Compound  Space group  Theory  Result
tetragonal GeO4Ti  #113  HSEsol  computed band gap 3.13 eV
hexagonal AsHg3ISe4  #186  PBE+D3(BJ)  volume 28.6 Å³ per atom